DFT results

| Compound | Symmetry | System | Functional | Remark | Calculated band gap [eV] | experiment |
|---|---|---|---|---|---|---|
| Ba2AuP (11-20) | R3m | film 4.6 angstroms in thickness | HISS+SOC | - | 1.7 | - |
| ordered InSe0.75S0.25 | Pm | nanosheet, 2-layer | HSE12 | - | 2.2 | - |
| MgAg4Al2 (0001) | R-3m | film 20.8 angstroms in thickness | v2-sregTM | - | 0.0 | - |
| K3OBr (100) | P4/mbm | film 10.9 angstroms in thickness | HISS | - | 2.0 | - |
| NbMoN | P3m1 | (11-20) surface, 4.6 Å film | WC | - | 0.0 | - |
| Sn4Cd3HgS8 | P-3m1 | - | HSE06 | - | 0.0 | - |
| La5FeAg2 (010) | Pbam | film 12.2 angstroms in thickness | HISS | - | 0.0 | - |
| ScAlN2 | P3m1 | - | LDA | - | 2.9 | - |
| Ba4AgIn | P4/mmm | - | HSE06 | - | 0.0 | - |
| PdAg2F5 (100) | C2/c | film 10.0 angstroms in thickness | HISS | - | 0.0 | - |
| auricupride (AuCu3) | - | - | OFR2 | - | 0.0 | band gap = 0 eV (a metal, no gap) |
| Hf4ZrTiN4O6 | Cm | - | LDA | - | 2.1 | - |
| Hf4AuSnN2 (11-20) | P-6m2 | film 6.5 angstroms in thickness | HSE06 | - | 0.0 | - |
| Pb4CdS5 | I4/m | - | HSE06 | - | 1.5 | - |
| CaPdCuGa2 (100) | I-4m2 | film 6.4 angstroms in thickness | HISS | - | 0.0 | - |
| Sc5RhPd4 | P4/mmm | - | PBEsol | - | 0.0 | - |
| Rh2O3(II)-type Ga2O3 (010) | - | film 7.5 angstroms in thickness | HSEsol | - | 2.6 | bulk Ga2O3 (β, C2/m): optical gap = 4.55 eV (single crystal, (010) face, UV transmission) |
| ordered PbSe0.75Te0.25 (110) | P4/mmm | film 6.2 angstroms in thickness | HSE06 | - | 1.7 | - |
| Zr3PtCu2Al3 | P-62m | - | HSE12s | - | 0.0 | - |
| ordered Ag8Si0.5Ge0.5 | C2/m | - | r2SCAN | - | 0.0 | - |
| CaZrP (001) | P4/nmm | film 7.7 angstroms in thickness | rVV10 | - | 0.0 | - |
| RbKBa4Bi2O10 | C2/m | - | HSE06 | - | 3.1 | - |
| TiNiCu2 | P2_1/m | - | LDA | - | 0.0 | - |
| ordered Ba0.5Sr0.25Ca0.25 | F-43m | - | LDA | - | 0.0 | - |
| ErAu4 | I4/m | - | PBEsol+SOC | - | 0.0 | - |
| MgCd2Se3 | P-3m1 | - | N12-SX | - | 0.9 | - |
| ZnHg4S2Se3 | F222 | - | HSE06 | - | 0.3 | - |
| Ti3Fe2Al | P4/mmm | - | PBEsol | - | 0.0 | - |
| Ba4TeI4 (110) | C2/m | film 9.2 angstroms in thickness | HISS+SOC | - | 0.2 | - |
| Ru2PtNiAl4 | Pmm2 | - | HSE06 | - | 0.0 | - |
| AgCu9 | P4/mmm | - | r²SCAN+D3(BJ)-ATM | - | 0.0 | - |
| ordered Cd0.75Hg0.25As2 | C222 | - | HSE06 | doubtful | 0.6 | - |